Calculated properties

AgAlS2 (space group Amm2)
functional: DFT-PBEsol
heat of formation: -0.6 eV atom⁻¹

Ga2Gd (space group P6/mmm)
functional: DFT-r2SCAN
magnetic moment: 2.4 μB per atom

Cu2Fe4Ti5Ta (space group I4/mmm)
functional: MACE-MPA-0 (machine-learned potential)
K_0: 152 GPa

HfZr (space group P-6m2), +1% biaxial strain in the (0001) plane
functional: SevenNet-l3i5 (machine-learned potential)
cell volume per atom: 23 Å3/atom